{"formula": "Ge vacancy near the SiO₂/Si₀.₇₅Ge₀.₂₅(110) interface (Si₀.₇₅Ge₀.₂₅ strained to Si)", "case": "z = 4.8 Å into Si₀.₇₅Ge₀.₂₅, with z = 0 at interface 1, site surrounded by 1 Ge and 3 Si nearest neighbours", "xc": "HSE06", "remark": "one site in one model; one charge is only metastable; a nearby site is lower; a lower state of another sort isn't counted; this method missed its lab check", "Et − Ev (+1/0), Si₀.₇₅Ge₀.₂₅ [eV]": -0.34, "distance below the Si₀.₇₅Ge₀.₂₅ CBM of the Fermi level at which charge states +1 and 0 have equal formation energy [eV]": 1.23, "(+1/0) charge transition level above the VBM of amorphous SiO₂ [eV]": 3.48, "(+1/0) charge transition level below the CBM of amorphous SiO₂ [eV]": 3.99}